Computed values

At the PBEsol level, In3GaAlP2As3 (Cm, No. 8) shows a formation energy per atom of -0.3 eV atom⁻¹.
According to r2SCAN, the (110) surface of ZrGeSi (F222, No. 22) (d_slab = 4.4 Å) has a density of electronic states g(E) within roughly 0.4 eV on either side of the Fermi level of 0.557 states/eV per atom.
At the r2SCAN level, the (10-10) surface of C14 HfOs2 (d_slab = 13.5 Å) shows a work function Φ of 4.1 eV.
At the PBEsol level, the (11-20) surface of GaAlN2 (P3m1, No. 156) (d_slab = 9.4 Å) shows an ionization potential (IP) of 5.9 eV.
At the SevenNet-0 (machine-learned potential) level, SiGe (P6_3mc, No. 186) shows a formation energy per atom of 0.0 eV atom⁻¹.
In experiments on Ag (Fm-3m), the mean surface energy is 1.13 J/m² (solid-vapor interface). At the PBEsol level, the (0001) surface of 2H-silver (d_slab = 9.5 Å) shows a surface energy σ of 1.0 J m-2.
According to WC, YZrCo6B4 (P6/mmm, No. 191) (remark: doubtful: it includes the strain energy of another functional's geometry) has an alloy formation enthalpy from the P6/mmm parent compounds YCo3B2 and ZrCo3B2 of 5.354 meV per atom.
At the r2SCAN level, the (100) surface of Pd2InAs (Pmn21) (7.1 Å film) shows a work function Φ of 4.6 eV.
At the PBEsol level, Si6GeC3Sn2 (P1, No. 1) shows a formation energy per atom of 0.4 eV atom⁻¹.
At the LDA level, the (100) surface of W2Mo5 (C2/m, No. 12) (d_slab = 14.0 Å) shows a density of electronic states g(E) within roughly 0.2 eV on either side of the Fermi level of 0.744 states/eV per atom.
According to PBE, a slab model of the (110) surface of ScRu (roughly 9 angstroms thick) has a lattice constant a of 3.213 Å, a b of 4.544 Å, an average nearest-neighbour interatomic distance of 2.725 Å and a height difference Δz between the highest and lowest atoms of 6.719 Å.
At the r2SCAN level, the (010) surface of orthorhombic silver sulphate (d_slab = 11.3 Å) shows a surface energy σ of 0.4 J m-2.